Calculated properties

Within DFT-PBEsol, YGaO₃ (#12) is found to have a calculated direct band gap of 3.042 eV.